## K2SeCl8 (C2/m)
r²SCAN+rVV10 results
theoretical band gap: 2.1 eV

## monoclinic Na3FeSiO4(CO3) (P21/m)
hybrid DFT (HSE06) results
theoretical band gap: 4.1 eV

## orthorhombic AgIn (Pmmn)
DFT (r2SCAN) results
theoretical band gap: 0.0 eV

## monoclinic LuNbO4 (P2/c)
GW (G₀W₀@r²SCAN) results
theoretical band gap: 5.4 eV